Calculated properties

When the (11-20) surface plane of CaBa3 [P-6m2, hexagonal] (4.2 Å thick) is calculated with DFT (LDA) (remark: doubtful: it includes the strain energy of another functional's geometry), the surface energy is 0.5 J m-2.
We ran DFT-r2SCAN on a neutral Ga-on-Pt antisite (site 1 of 3) in Ca2Pt4Zn3Ga [P-4m2] (30-atom cell) and found that its mean outward relaxation of the nearest neighbours around the defect is 0.024 Å and its maximum atomic displacement in the host lattice is 0.116 Å.
We ran MACE-MPA-0 (machine-learned potential) on a Ta_{Co} center in B2 AlCo (on 1 of 16 sublattice sites) and found that its energy of substitution is 2.4 eV.
We ran r²SCAN+rVV10 on the (1 0 0) surface plane of Sn2RhNiLa [P4/nmm, tetragonal] (8.8 Å thick) and found that its N(E) within ~0.2 eV of E_F is 0.701 states/eV per atom.
When a V_{Te}^{0} center (site 2 of 2) in La4Te3S [R-3m, rhombohedral] (periodic cell with 32 atoms) is calculated with HISS, the N(E) within ~0.4 eV of E_F is 0.462 states/eV per atom.
When PtS [P4_2/m, tetragonal] is calculated with DFT-HSE06, the computed widest DOS gap near the Fermi level E_F is 1.275 eV and the computed HOMO-LUMO energy gap ΔE_HL is 1.275 eV. As measured, PtS (P42/mmc) has a band gap of 0.64 eV (thermal gap).
When AlAgO2 [I-42d, tetragonal] is calculated with DFT-HSE06, the computed E_g is 2.3 eV. Experimentally, AlAgO2 (orthorhombic β, Pna21) has a band gap of 2.95 eV.
When the (11-20) surface plane of SnPbSe2 [R-3m, rhombohedral] (10.6 Å thick) is calculated with optB88-vdW (remark: doubtful: it includes the strain energy of another functional's geometry), the surface energy is 0.5 J m-2.